Computed values

r²SCAN run on KSiBO₄ [R3] finished: V/N = 12.2 Å³ per atom
HSE run on thallium cobalt trichloride [R-3c] finished: V/N = 23.8 Å³ per atom
GGA-PBE run on Cs₄TiTe₄ [P4₂/nmc] finished: V/N = 51.7 Å³ per atom
r²SCAN+rVV10 run on CoMnS₂ [R3m] finished: V/N = 19.2 Å³ per atom